Computed values

1. FeBaSeO6 (space group P312, #149), on the lattice of BaFeTeO6: M08-SO computed energy gap 5.13 eV
2. AgScSe2 (space group P3m1): PBEsol Debye temperature (elastic) 206.0 K
3. WSe2 (space group P-6m2): HSE06+D3 computed energy gap 1.64 eV [experimental value: WSe2 (2H): band gap 1.2 eV (indirect, bulk)]
4. Hf6NiBi2 (space group P-62m): HSEsol computed energy gap 0.00 eV
5. Y2Co2CIn2 (space group C2/m, #12), at 2.5 GPa: r2SCAN density of states within about 0.2 eV of the Fermi energy 0.567 states/eV per atom
6. W3MoO12 (space group Cm): LDA computed Eg (direct) 1.108 eV
7. ZnLaGe (space group P63/mmc, #194): HSE06 computed energy gap 0.00 eV
8. Mo4Ru6CoNi (space group Cm), -1.5% uniaxial strain along [001]: PBEsol volume per atom 13.5 Å³/atom
9. VHf2S2Se4 (space group P-3m1, #164), +1.6% uniaxial strain along [0001]: PBEsol net magnetic moment μ 0.12 Bohr magnetons per atom
10. Al3Cr4 (space group I4/mmm, #139), +0.8% biaxial strain in the (001) plane: PBEsol density of states within about 0.2 eV of the Fermi energy 0.464 states/eV per atom, spin polarisation of the electronic states near the Fermi level 8.09 %, highest spin moment of any atom 0.831 Bohr magnetons, total energy per atom referenced to zero strain 1.419 meV per atom, average in-plane stress (σxx + σyy)/2 (tensile > 0) 2.395 GPa
11. CuYS2 (space group Pnma, #62): OFR2 (remark: doubtful: it includes the strain energy of another functional's geometry) relative energy vs. the C2/m polymorph 6.47 meV per atom
12. RuCa4O6 (space group R-3c, #167): r2SCAN highest spin moment of any atom 1.487 Bohr magnetons
13. Hf4Ni3Au (space group Pm): HSE06 volume per atom 17.2 Å³/atom
14. InScS2 (space group P63/mmc, #194), +1% biaxial strain in the (10-10) plane: PET-OMAD-S (machine-learned potential) total energy per atom referenced to zero strain 1.464 meV per atom, average in-plane stress (σxx + σyy)/2 (tensile > 0) 1.087 GPa
15. ThLi2As2 (space group P-3m1, #164): r2SCAN-L computed Eg (direct) 1.572 eV
16. CuLu5Se6S2 (space group R3m, #160): r2SCAN electron effective mass 0.46 m_0
17. Mn2FeNi9 (space group P-3m1): rVV10 net magnetic moment μ 1.22 Bohr magnetons per atom
18. CsGeO6Cl (space group P312, #149): PBEsol (remark: doubtful) directionally averaged hole effective mass (harmonic mean) 5.372 m_0
19. Al4Ga3LiCa2 (space group P-4m2, #115): HSE12s density of states within about 0.2 eV of the Fermi energy 0.188 states/eV per atom
20. IrAgCuBr6 (space group R3, #146), +1.2% biaxial strain in the (0001) plane: optPBE-vdW (remark: doubtful: the smearing may have much effect on the result) net magnetic moment μ 0.10 Bohr magnetons per atom
21. Al6NbTi (space group Cmme, #67), at 4 GPa: r2SCAN distance from Al to its farthest first-shell neighbor 2.854 Å, change in cell volume -2.944 %
22. WMoHfN3 (space group Imm2, #44), at 7.5 GPa: r2SCAN density of states within about 0.2 eV of the Fermi energy 0.473 states/eV per atom
23. chalcopyrite InAuSe2: LDA volume per atom 27.1 Å³/atom
24. Al5CoMn4 (space group P4/mmm, #123), +1% biaxial strain in the (001) plane: PBEsol reflectivity at 589 nm 50.01 %, refractive index n (λ = 589 nm) 2.470, extinction coefficient at 589 nm 2.779, refractive index n (λ = 193 nm) 2.327, extinction coefficient at 193 nm 2.534
25. Cr8Ir (space group I4/mmm), +3% uniaxial strain along [001]: r2SCAN a-axis length 8.525 Å, unit cell dimension c 2.928 Å, theoretical density 9.493 g/cc, average distance from each atom to its closest neighbor 2.411 Å, shortest Ir nearest-neighbour distance 2.572 Å, distance from Ir to its farthest first-shell neighbor 2.928 Å
26. CrCsTeO6 (space group P312, #149), at 5 GPa: PBEsol (remark: doubtful) directionally averaged hole effective mass (harmonic mean) 2.562 m_0
27. rock-salt TaC, -3.6% biaxial strain in the (111) plane: HSE06 density of states within about 0.2 eV of the Fermi energy 0.244 states/eV per atom, mean Fermi speed 11.94 10⁵ m/s, total energy per atom referenced to zero strain 65.77 meV per atom, average in-plane stress (σxx + σyy)/2 (tensile > 0) -27.88 GPa
28. Ga4Al4Se7S (space group P3m1), +3% biaxial strain in the (0001) plane: PET-MAD-S 1.6+D3(BJ) (machine-learned potential) volume per atom 25.2 Å³/atom
29. Pt2TaMg (space group Fm-3m, #225): RPA@r2SCAN (remark: doubtful: it includes the strain energy of another functional's geometry) formation energy -0.61 eV per atom
30. Sn2MoS5Se (space group Cm, #8): r2SCANh (remark: doubtful) computed energy gap 0.47 eV
31. CrZr4N5 (space group R-3m, #166), +1.2% uniaxial strain along [0001]: r2SCAN net magnetic moment μ 0.21 Bohr magnetons per atom
32. ZrSeS4 (space group P2/m, #10): r2SCAN+D3(BJ) computed Eg (direct) 1.255 eV